HfTe4Ti (P-4m2, No. 115) | MACE-MPA-0 (machine-learned potential) | V/N 29 Å³ per atom